When an O atom (neighbours Ga at 1.84 Å (which has 4 O), Zn at 1.94 Å (4 O), In at 2.14 Å (6 O); 3.08 Å from the defect) at an O vacancy (charge +2; the missing O was bonded to 1 Ga and 2 Zn; nearest metals Ga at 2.0 Å, Zn at 2.1 Å, Zn at 2.7 Å, Ga at 3.1 Å and Ga at 3.1 Å) in a-InGaZnO4 (cooling rate 3 K/ps) is calculated with LAK on r2SCAN geometries (remark: such values missed their lab check; a learned potential made the glass; the structure isn't a minimum in HSE06; includes a lasting rearrangement of the glass), the quadrupole coupling C_Q of ¹⁷O is 3.97 MHz and the field-gradient asymmetry η is 0.37.